compound; space group; case; lab value; functional; remark; result
BaGa₁₂O₁₉ (barium hexagallate); #186; -; -; r²SCAN; -; bulk modulus K 186 GPa
Ni5Al6O14; C2/m; -; -; HSE; -; computed band-gap energy 4.92 eV
WZ aluminum arsenide (101̄0); -; -; AlAs (F-43m): ionisation energy = 6 eV; r²SCAN; -; VBM depth below vacuum 5.59 eV
Nb₂B₂C; #166; -; -; anisotropic Eliashberg theory in PBEsol; -; superconducting critical temperature T_c (anisotropic Migdal–Eliashberg) 13.5 K
Mg2InGa4; I4/mmm; -; -; r²SCAN; -; bulk modulus K 60 GPa
V₅MoSi₂; #115; -; -; r²SCAN; the magnetic order is undecided; "maximum magnetic moment on an individual atom 0.13 μB; volume magnetization μ_0M 0.07 T; spin polarization ratio at the Fermi energy (absolute value) 33 %; magnetic energy difference ΔE = E_other − E_FM (lowest-energy other order) 1 meV per magnetic atom"
Sr₃PbO₄; #217; -; -; HSE; -; computed band-gap energy 2.48 eV
Rh₃VO₇; #2; -; -; a learned potential, on a structure that the potential relaxed and DFT didn't; -; "mean atomic volume of the structure optimised with a machine-learned potential and not with DFT 10.29 Å^3/atom; formation energy from a machine-learning potential on its own relaxed structure without DFT relaxation -1.277 eV atom⁻¹; energy relative to competing phases from a machine-learning potential, on a geometry optimized with the potential but not with DFT 70 meV atom⁻¹"
YSc₂Zr₂N₅; #160; -; -; anisotropic Eliashberg theory in r2SCAN; -; anisotropic Eliashberg T_c (r2SCAN, with any spin-orbit correction) 1.3 K
CuSeF; P-1; wavelength: 633, thickness: 10; -; r²SCAN; -; "yellowness (b*) 8; chroma C* 11; planar-surface α_s 61 %; visible light transmission (VLT) at 10 nm film thickness 71 %; width of the spectral range with hyperbolic behavior 0.00 eV; ΔR between polarizations at 633 nm 33 points"
Ca₂Lu₃Zn₂N₅; #139; -; -; r²SCAN; -; "lowest intraband plasma frequency over all polarization directions 1.22 eV; max. eigenvalue of the ω_p tensor 3.79 eV; a-axis plasma frequency 3.79 eV; plasma frequency ω_p along b 3.79 eV; ω_p,c 1.22 eV; v_F (rms) 4.49 10⁵ m/s"
Zr₅Ti₂N₆H₂; #166; -; -; r²SCAN; -; "shear elastic modulus 141 GPa; E-modulus 353 GPa"
Zn₃GaO₃N; #156; -; -; HSE; -; formation energy -1.29 eV atom⁻¹
Co₇Ni₈Ga; #25; -; -; GGA-PBEsol; -; "mean current spin polarization ⟨P⟩ (e-ph scattering only) 89 %; highest spin polarisation of the phonon-limited conductivity along any direction 93 %; absolute value of the average spin polarisation of the phonon-limited current 89 %; phonon-limited electrical resistivity at 300 K in the lowest-resistivity direction 4.52 μΩ cm"
InSnTaO₆ (21̄1̄1); #149; -; -; r²SCAN; -; surface energy σ 1.38 J/m2
Ag₃Cu₈AuO₆; #12; -; -; strained cells' stresses (r2SCAN+U); -; longitudinal modulus used as AMSET input 94 GPa
AuGaS2; Fdd2; -; -; r2SCANh; -; net magnetization 0.00 Bohr magnetons per atom
ZnTiN2; Pna21; -; -; r²SCAN; -; average volume per atom 12.0 Å^3/atom
Ba₂ZnP₂; #72; -; -; r²SCAN; -; formation energy -1.11 eV atom⁻¹
Mo₅IrB₄; #83; -; -; r²SCAN; -; "D_calc 10.53 g/cc; energy above the convex hull of competing phases 123 meV atom⁻¹; atomization energy per atom 6.35 eV atom⁻¹; DOS at the Fermi level 0.63 per eV per atom"
Li2CdAl; F-43m; -; -; r²SCAN; -; bulk modulus K 44 GPa
Zr₂Ru₃Sb₂; #160; -; -; r²SCAN; -; average volume per atom 18.4 Å^3/atom
trirutile magnesium bismuthate; -; -; -; r2SCAN+rVV10; -; formation energy -1.45 eV atom⁻¹
MoSI; #216; -; -; HSE; -; computed band-gap energy 1.71 eV